Calculated properties

formula & space group & case & functional & result & experiment \\
\hline
rhombohedral Bi$_{6}$Ca$_{3}$Te$_{2}$Cl$_{8}$ & No. 166 & - & r2SCAN+rVV10 & total magnetic moment per atom 0.00 μB per atom & - \\
monoclinic Ta$_{2}$NaSe$_{6}$ & No. 12 & - & r2SCAN & ΔE$_{f}$ -0.81 eV atom⁻¹ & - \\
rhombohedral Ir$_{2}$RuB$_{2}$ & No. 160 & NM calculation & r2SCAN & D$_{calc}$ 15.08 g cm⁻³; cohesive energy E$_{c}$ 6.81 eV atom⁻¹; density of states at the Fermi level 0.56 per eV per atom & - \\
orthorhombic zinc hydroxide & No. 41 & - & r2SCAN+rVV10 & ΔE$_{f}$ -1.28 eV atom⁻¹ & Zn(OH)2 (beta): formation enthalpy -641.91 kJ/mol (298 K) \\
Cr5S3Cl4 & P1 & - & r2SCAN+rVV10 & average volume per atom 19.2 Å³ per atom & - \\
rhombohedral Os$_{2}$NiO$_{6}$ & No. 146 & - & r2SCAN+U & ΔE$_{f}$ -1.15 eV atom⁻¹ & - \\
monoclinic CrFeO$_{4}$F & No. 15 & - & r2SCAN+U & total magnetic moment per atom 0.00 μB per atom & - \\
rhombohedral Ni$_{4}$Ti$_{3}$ & No. 148 & - & r2SCAN & total magnetic moment per atom 0.00 μB per atom & - \\
monoclinic In$_{5}$Ni$_{9}$Ti$_{3}$Hf$_{2}$ & No. 5 & - & r2SCAN & total magnetic moment per atom 0.00 μB per atom & - \\
monoclinic Cr$_{5}$LiSe$_{8}$ & No. 12 & - & r2SCAN & average volume per atom 20.4 Å³ per atom & - \\
cubic IrSeI & No. 216 & - & rev-vdW-DF2 & theoretical E$_{gap}$ 0.92 eV & - \\
monoclinic Mo$_{2}$Nb$_{2}$O$_{11}$ & No. 12 & - & HSE06 & theoretical min. direct gap 4.06 eV & - \\